Computed values

compound  space group  method  Drude plasma energy ħΩ_p [eV]  rms electron group velocity at E_F [×10⁵ m/s]  ρλ [×10⁻¹⁶ Ω m²]  smallest principal plasma frequency [eV]  max. plasma freq. [eV]  ρλ product along the best axis [×10⁻¹⁶ Ω m²]
Zn₆Ni₆Y  Immm, orthorhombic  DFT-r2SCAN  3.90  3.98  14.0  2.78  5.20  8.59
InZr₃Sc₆  P2₁/m, monoclinic  DFT-r2SCAN  1.79  1.91  32.4  0.95  2.72  14.9